First-principles data

TiN(111), with a full layer of O in the places of the next N, and H on one O in three, carrying the product of O-H* + WCl5 → O-WCl4* + HCl, H2 adsorbed, 0.93 nm² cell
functional: r2SCAN+rVV10
remark: the precursor's own reaction is doubtful
shortest hydrogen–tungsten distance, from the molecule to the surface: 2.10 Å
maximum H–H bond extension Δr/r_0 in the molecule on adsorption: 4 %
q_Bader of the adsorbed molecule: 0.04 e